Task: estimate the WC result for Cs2CaGeCl6 in Fm-3m.
Answer: electron band mass 0.53 mₑ

Task: estimate the GAM result for Be2CdZnS4 in P3m1.
Answer: electron band mass 0.34 mₑ

Q: What does r2SCAN+D3(BJ) give for PdSiS4 in C2/m (remark: doubtful)?
A: The electron band mass is 0.41 mₑ.

Q: What does HSE give for Al4SiGe3P4 in Cm (remark: doubtful)?
A: The electron band mass is 0.28 mₑ.

Task: estimate the LDA (VWN) result for Ca4N2HI in R-3m.
Answer: electron band mass 0.74 mₑ

Q: What does r2SCAN+rVV10 give for Na5LiCl3Br3 in P1?
A: The electron band mass is 0.44 mₑ.

Task: estimate the DFT-LDA result for Cd2Mg2ZnSe5 in R3m.
Answer: electron band mass 0.11 mₑ

Q: What does HISS give for Cu2CoCrO4 in C2/m (remark: doubtful)?
A: The electron band mass is 1.08 mₑ.

Q: What does DFT-LDA give for CsRb2RhF6 in R-3 (remark: doubtful)?
A: The electron band mass is 2.62 mₑ.

Q: What does r²SCAN give for Cd2ZnSeSTe in C2?
A: The electron band mass is 0.11 mₑ.

Task: estimate the WC result for Ca2PbSe3 in P-3m1.
Answer: electron band mass 0.22 mₑ

Task: estimate the GGA-PBEsol result for SrLiSF in P4/nmm.
Answer: electron band mass 0.54 mₑ

Task: estimate the HSE result for Ge5SSe2Te2 in R3m.
Answer: electron band mass 0.23 mₑ

Task: estimate the HSE result for K3BrCl2F6 in C2/m.
Answer: electron band mass 1.05 mₑ

Q: What does DFT-LDA give for InAlO3 in R3c?
A: The electron band mass is 0.29 mₑ.

Q: What does mBEEF give for tetragonal lanthanum fluoride selenide?
A: The electron band mass is 0.56 mₑ.

Task: estimate the GGA-PBEsol result for ZnTaVO6 in P1 (remark: doubtful).
Answer: electron band mass 4.75 mₑ

Task: estimate the BEEF-vdW result for InGeS3 in P-31m.
Answer: electron band mass 0.22 mₑ

Q: What does r2SCAN-L give for Ca2Ga4SO7 in R3m?
A: The electron band mass is 0.30 mₑ.

Task: estimate the DFT-LDA result for Zn5Se4Te in R3m.
Answer: electron band mass 0.08 mₑ

Task: estimate the HSE result for Zr3Pt3Ge2C in I-4m2.
Answer: electron band mass 0.23 mₑ

Q: What does OFR2 give for KLi2Ag2NBr2 in R-3m?
A: The electron band mass is 0.27 mₑ.

Task: estimate the HSE result for Sr2LaTaO6 in R-3.
Answer: electron band mass 0.65 mₑ

Q: What does GLLB-SC give for GaPSSe3 in P1?
A: The electron band mass is 0.81 mₑ.

Task: estimate the HSE06+D3(BJ) result for HfTeHBr in R3m.
Answer: electron band mass 0.45 mₑ

Q: What does AM05 give for Cs3At2IBr3Cl3 in Cm?
A: The electron band mass is 0.87 mₑ.

Q: What does GGA-PBEsol give for Cs3LiBr4 in Pm-3m?
A: The electron band mass is 0.46 mₑ.

Q: What does GGA-PBEsol give for Ag2AsGaO4 in P-3m1?
A: The electron band mass is 0.49 mₑ.

Task: estimate the TASK result for Li4BaAs2 in R-3m.
Answer: electron band mass 0.45 mₑ

Task: estimate the HSE06+D3(BJ) result for HfSn2S4Se2 in P-3m1.
Answer: electron band mass 0.46 mₑ

Q: What does r2SCAN+D4 give for Bi2Se2IBr in Pm?
A: The electron band mass is 0.27 mₑ.

Q: What does TASK give for Na2LiInBr6 in R3?
A: The electron band mass is 1.77 mₑ.